* cubic cobalt (space group Fm-3m, cubic), tensile axis ∥ [111], all other σ_ij = 0: DFT (PBEsol) (remark: past the first instability in PBEsol) lowest phonon frequency (over a small supercell's wavevectors without the translations, negative if imaginary, at 12.5% tensile strain) -1.78 THz, lowest phonon frequency (over a small supercell's wavevectors without the translations, negative if imaginary, at 20% tensile strain) -3.65 THz